First-principles data

formula & space group & system & functional & remark & result \\
\hline
beta-Ga2O3 & C2/m & vacancy on O's site, threefold (two tetrahedral Ga neighbors) O site, charge +2 & PBEsol & a lower structure may have been missed; this charge state may not be the stable one & shortest vacancy–Ga distance 2.16 Å; vacancy–Ga distance (2nd to 3rd nearest Ga atoms) 2.64 Å \\
Si(001)-2×1 with H background coverage around the reaction site and one Ge surface atom at the nearest like site not bonded to that site & - & reaction SiHCl3(g) → SiHCl2* + Cl* (dissociative adsorption) at the two atoms of one dimer (bare Si and bare Si), 2.36 nm² cell & transition-state theory on rev-vdW-DF2//r2SCAN+rVV10 & r2SCAN+rVV10 missed its lab check on barriers & log10 k (s⁻¹) for barrier crossing from the adsorbed state, 800 °C 10.9; log10 k (s⁻¹) for barrier crossing from the adsorbed state, 1000 °C 11.0 \\